Simulation summary

Within DFT-LDA, InSbSeTe2 (R3m) (remark: without LO-TO splitting) is found to have a maximum zone-center phonon frequency (no LO-TO splitting) of 177 1/cm.
Within PET-MAD-S 1.6 (machine-learned potential), Al2CS (R3m) (remark: without LO-TO splitting) is found to have a maximum zone-center phonon frequency (no LO-TO splitting) of 617 1/cm.
Within MACE-MPA-0 (machine-learned potential), PdNiGeSi (Pmc21) (remark: without LO-TO splitting) is found to have a maximum zone-center phonon frequency (no LO-TO splitting) of 331 1/cm.
Si5C2Ge3 (Cm) was studied in MACE-MPA-0 (machine-learned potential) (remark: without LO-TO splitting), where its maximum zone-center phonon frequency (no LO-TO splitting) equals 554 1/cm.